crystal & space group & system & functional & remark & result \\
\hline
gaseous SbOF2 & - & name: difluorooxoantimony & ωB97X-D3(BJ) & - & zero-point energy 0.156 eV \\
bixbyite yttrium sesquioxide & - & yttrium-site aluminum neighboring interstitial hydrogen, ground-state structure at each charge state q & r2SCAN & the pair may not be bound; not checked against measurements & lowest principal value of the elastic dipole (positive if it expands the crystal) (charge -1, Fermi level at the valence band top) -14.5 eV; middle principal value of the elastic dipole (positive if it expands the crystal) (charge -1, Fermi level at the valence band top) -10.5 eV; highest principal value of the elastic dipole (positive if it expands the crystal) (charge -1, Fermi level at the valence band top) -8.2 eV \\
bare Co(0001) surface & - & surface Co atom (bonded to 9 Co, and to Cl and Mo of the adsorbate; 0.2 Å above the adsorbate-free surface's top heavy atom) beside the adsorbed product of the step MoO2Cl2 → MoOCl2* + O*, 1.19 nm⁻² coverage & PBEsol ΔSCF on r2SCAN+rVV10 geometries & its lab check passed, but had no case like this; the product may have lower forms; about the mean of a spin-split line & core-level Co 2p3/2 binding-energy shift (relative to the substrate's own line) -0.14 eV \\
gas-phase dissociative ionization e⁻ + Me2CO → CH3CO + CH3⁺ + 2 e⁻ & - & parent molecule: acetone & B2GP-PLYP-D3(BJ)//ωB97X-D3(BJ) & this method's mean absolute error is over its lab check's limit & thermochemical threshold energy at 0 K 13.24 eV \\
rutile-phase TiO2 doped substitutionally with 1 Al in place of Ti and interstitially with 1 H per 8 formula units & - & lowest-energy configuration found, (101) film coherently strained to SnO2, space group P1, ideal rutile axes & PBEsol on r2SCAN+rVV10 geometries & not checked against measurements; for one orientation of the dopants & mean Born effective charge of O along a -2.52 e; mean Born effective charge of O along b -2.47 e; mean Born effective charge of O along c -3.24 e; mean Born effective charge of H along a 0.58 e; mean Born effective charge of H along b 0.70 e; mean Born effective charge of H along c 0.44 e \\
Si(100)-(2×1):Cl with one Cl on each dimer atom & - & etch step (*Si)2(*SiCl)Si• + IF5(g) → (*Si)2(*SiCl)SiF + IF4(g) (the dangling bond taking F from IF5), 1.18 nm² slab cell & r2SCAN+rVV10 & this method missed its lab check on barriers; semilocal DFT tends to lower or remove radicals' barriers & activation barrier (from the adsorbed state) 0.09 eV; transition-state energy (relative to the separated reactants) -0.18 eV \\
Co at the [1-210](10-13) STGB in hcp Ru (tilt axis [1-210], boundary plane (10-13)) & - & one solute per 0.67 nm² of boundary area & r2SCAN & not checked against measurements; the host has moments that may be an artifact & free-surface segregation energy from a substitutional site in bulk Ru (negative if bound) (solute at its most stable site on either fracture surface) -0.80 eV \\
gaseous GaCl2(NSi2H6) & - & name: dichloro(disilylamido)gallium & CCSD(T)//ωB97X-D3(BJ) & - & vertical ionization energy 10.20 eV \\
gaseous La(tBu)3 & - & - & PBE0-D3(BJ) & - & dipole moment 1.14 D; HOMO energy -5.04 eV; calculated HOMO-LUMO gap 3.97 eV; zero-point energy 928.6 kJ/mol; standard entropy at 298 K 618 J/(mol K); harmonic wavenumber of the strongest infrared band 2945 cm-1 \\
Heusler Ni2HfAl & #225 & - & TASK & not checked against measurements & Fermi surface area summed over both spins 32.5 Å⁻²; mean Fermi velocity 4.74 ×10⁵ m/s; density of states at the Fermi level 0.616 states/(eV atom) \\
PF2* → PF* + F* on Ru/Si-terminated RuSi(110) with the CsCl structure & - & - & rev-vdW-DF2 & not checked against measurements & reaction energy (each species adsorbed separately) 0.16 eV \\
aqueous conversion of [Ru(C2O4)(H2O)4]⁺ (octahedral, doublet, ligand bound by 2 carboxyl O) to [Ru(C2HO4)(OH)(H2O)4]⁺ (octahedral, doublet, ligand bound by 1 carboxyl O, protonated at carboxyl O) & - & balanced by liquid water; ligand, in any protonation state: oxalate & r2SCAN-D4/SMD//B3LYP-D4 with no outer waters & not checked against measurements & standard Gibbs energy change at 25 °C 21.7 kJ/mol \\
dried amorphous SiO2 surface with strained, exposed Si and a free OH density of 1.4 nm⁻² & - & C atom (in CH3O; bonded to 3 H and O) of reacted SiPh(OMe)3 (split into C8H11O2Si (on O) and CH3O (on Si)), 0.69 nm⁻² coverage & HSE06 ΔSCF on r2SCAN+rVV10 geometries & not checked against measurements; one small patch, and a learned potential made the glass; the surface is metastable, as it has a lower form; other products may be lower & core-level C 1s binding-energy shift (relative to C bonded to 3 H and O in gaseous SiPh(OMe)3) -0.54 eV \\
scandium-doped Hf0.25Zr0.75O2 in the polar Pca2_1 phase, Sc on 6.25% of cation sites with compensating V_O on 1.56% of O sites & - & no applied stress, random alloy modelled by one Zr23Hf7Sc2O63 SQS, single-domain, axis convention: 1 the longest axis, 3 parallel to P on the fluorite-referenced branch & HSE06 & not checked against measurements & piezoelectric constant d33 -1.3 pm/V; piezoelectric constant d31 -3.6 pm/V; piezoelectric constant d32 -2.2 pm/V; piezoelectric constant d15 -3.5 pm/V; piezoelectric constant d24 7.0 pm/V; piezoelectric constant d33,f of a clamped film (along c) -2.93 pm/V \\
cubic Mo3Al & #223 & molybdenum-site tungsten & r2SCAN & not checked against measurements & formation energy relative to that of W's most stable site (extreme Mo-rich limit, where a native defect costs no energy) 0.33 eV; formation energy relative to that of W's most stable site (extreme Al-rich limit, where a native defect costs no energy) 0.00 eV; formation energy relative to that of W's most stable site (chemical potentials midway between their two extremes) 0.00 eV \\
gas-phase reaction Te(SiMe3)2 + NH3 → Te(SiMe3)(NH2) + SiHMe3 & - & - & transition-state theory on PBE0-D3(BJ) & not checked against measurements; the barrier from the reactants' complex may be much higher & log10 of the rate per molecule in s⁻¹ under 100 Pa of the co-reactant (200 °C) -29.4; log10 of the rate per molecule in s⁻¹ under 100 Pa of the co-reactant (300 °C) -23.7; log10 of the rate per molecule in s⁻¹ under 100 Pa of the co-reactant (400 °C) -19.7 \\
a-InGaZnO4 at a low density of 5.53 g/cm³ & - & O atom (bonded to 1 In, 2 Ga and 1 Zn; 3.69 Å from the defect) at an O vacancy holding one H (charge +1; as H on metal; the missing O was bonded to 1 In and 2 Ga; nearest metals Ga at 1.7 Å, In at 2.2 Å, Ga at 2.5 Å, Zn at 3.0 Å and Ga at 3.5 Å) & r2SCAN & not checked against measurements; a learned potential made the glass; without the cell's charged background, about 0.2 eV higher per unit of positive charge; with the core hole its sign may differ & initial-state O 1s binding-energy shift (relative to its element's mean in the defect-free film) 0.39 eV; initial-state O 1s binding-energy shift (relative to the same atom without the defect) 0.00 eV \\
gaseous GeH3 & - & name: germyl radical & binary-encounter-Bethe (BEB) theory on Hartree-Fock orbitals with an ωB97M-V threshold & - & peak total electron-impact ionization cross section 5.07 Å² \\
otherwise clean Si(001)-2×1 & - & reaction SiH2Cl* → SiH2* + Cl* (decomposition of an adsorbed fragment; the group's Cl moves to a surface Si atom that is three or more bonds from its site, and its Si atom bonds to a surface Si atom that is two bonds from its site) at the two atoms of one dimer (Si-SiH2Cl and Ge-Cl), 2.36 nm² cell & r2SCAN+rVV10 & a state with two lone dangling bonds may have a lower, spin-polarized form & length of the new Cl-Si bond in the product 2.08 Å; length of the new Si-Si bond in the product 2.41 Å \\
gas-phase dissociative electron attachment e⁻ + AlEt2 → AlEt + C2H5⁻ & - & - & PBE0-D3(BJ)//ωB97X-D3(BJ) & not checked against measurements & thermochemical threshold energy at 0 K 2.13 eV \\
As in place of one Si atom 4.2 Å below the Si-terminated MnP-type RhSi(011) surface & - & axes b < a < c & r2SCAN+rVV10 on rescaled rev-vdW-DF2 geometries & the same calculation in rev-vdW-DF2 missed its lab check on pure metals & substitution energy (As taken from gaseous AsH3 minus 3/2 H2, Si returned to solid Si) 0.08 eV \\
amorphous oxide with a metal composition of In:Ga:Zn = 2:1:1 & - & O atom (bonded to 3 In; 3.82 Å from the defect) at interstitial H (charge -1; as H on metal; nearest metals Ga at 1.6 Å, Zn at 2.4 Å, In at 2.7 Å, In at 3.3 Å and In at 3.3 Å) & HSE06 on r2SCAN geometries & such values missed their lab check; a learned potential made the glass; usually not the lowest form at this charge & quadrupole coupling C_Q of ¹⁷O 4.93 MHz \\
the gas-phase reaction Al(CH3CH(CH2)CH3)2Cl → Al(CH3CH(CH2)CH3)2 + Cl & - & - & r2SCAN-D4//PBE0-D3(BJ) & not checked against measurements & reaction enthalpy at 298 K 507.3 kJ/mol \\
the reaction Al(C2H5)Cl2* → Al(C2H5)Cl* + Cl* on Al/Ni-terminated NiAl(110) & - & - & harmonic transition-state theory on rev-vdW-DF2 & this method missed its lab check on barriers; the saddle has no imaginary mode on a rigid slab & log10 of the forward rate constant in s⁻¹ (200 °C) 8.8; log10 of the forward rate constant in s⁻¹ (300 °C) 9.5; log10 of the forward rate constant in s⁻¹ (400 °C) 10.0; log10 of the backward rate constant in s⁻¹ (300 °C, per site at unit coverages) 11.9; log10 of the reaction probability per collision from the gas (300 °C) 0.0 \\